* SrAg<sub>2</sub>Si<sub>2</sub> (space group I4/mmm), Ba<sub>Sr</sub> defect, site fraction 1/5: DFT (r2SCAN) lattice parameter a 4.421 Å, lattice parameter c 10.49 Å, average nearest-neighbor distance at the 16-coordinate dopant site 3.407 Å, relative change in mean atomic volume 1.541 %
* AsP<sub>3</sub> (space group R3), neutral P<sub>i</sub> defect, 36-atom supercell, P-rich conditions: SevenNet-l3i5 (machine-learned potential) E<sub>form</sub> 0.95 eV